DFT results

Bis(ethylcyclopentadienyl)ruthenium adsorbed on a full inhibitor layer of phenylphosphonic acid (bound by PhPO3H2 + OH* → PC6H6O3* + H2O; 3.4 per nm²) on a-SiO<sub>2</sub> (4.1 OH/nm²) (1.45 nm² cell) was studied in rev-vdW-DF2//r2SCAN+rVV10 (remark: not checked against measurements; one patch of a glass that a learned potential made; the slab has a lower form), where its energy change on adsorption of the intact molecule (negative if bound) equals -0.61 eV.
Within optB88-vdW//r2SCAN+rVV10, RuO4 adsorbed on a full inhibitor layer of butyltrihydroxysilane (bound by Si(nBu)(OH)3 → SiC4H11O3* + ½ H2; 5.1 per nm²) on clean (0001) facet of Ru (1.57 nm² cell) (remark: not checked against measurements; the adsorbed precursor is ionized, so this holds only at about one per cell) is found to have an energy change on adsorption of the intact molecule (negative if bound) of -0.94 eV.
Within rev-vdW-DF2//r2SCAN+rVV10, tetraisopropoxohafnium adsorbed on amorphous HfO2 with 6.7 OH per nm² (2.39 nm² cell) (remark: not checked against measurements; one patch of a glass that a learned potential made) is found to have an energy change on adsorption of the intact molecule (negative if bound) of -2.86 eV.
Tricarbonyl(trimethylenemethane)ruthenium adsorbed on a full inhibitor layer of aniline (bound by aniline → C6H6N* + ½ H2; 2.7 per nm²), less one molecule per cell, on clean (110) facet of W (1.48 nm² cell) was studied in optB88-vdW//r2SCAN+rVV10 (remark: not checked against measurements), where its energy change on adsorption of the intact molecule (negative if bound) equals -2.50 eV.
Within optB88-vdW//r2SCAN+rVV10, (benzene)(1,3-cyclohexadiene)ruthenium adsorbed on a full inhibitor layer of aniline (bound by aniline → C6H6N* + ½ H2; 5.4 per nm²) on clean (111) facet of Cu (1.48 nm² cell) (remark: not checked against measurements) is found to have an energy change on adsorption of the intact molecule (negative if bound) of -0.61 eV.
Within rev-vdW-DF2//r2SCAN+rVV10, RuO4 adsorbed on a full inhibitor layer of 1-octanethiol (bound by OctSH → C8H17S* + ½ H2; 5.6 per nm²), less one molecule per cell, on bare TiN(100) (1.78 nm² cell) (remark: not checked against measurements; the reference layer relaxed to a lower form) is found to have an energy change on adsorption of the intact molecule (negative if bound) of -4.76 eV.
H2 adsorbed on Ru(EtCp)(dmpd)-exposed amorphous Al<sub>2</sub>O<sub>3</sub> (7.2 OH·nm⁻²) carrying O-Ru(EtCp)* from reaction with O-H*, with Hdmpd released (1.11 nm² cell) was studied in HSE06-D3(BJ)//r2SCAN+rVV10 (remark: not checked against measurements; a bond of the adsorbed molecule is much longer than in the gas; one patch of a glass that a learned potential made; the slab has a lower form), where its energy change on adsorption of the intact molecule (negative if bound) equals -0.19 eV.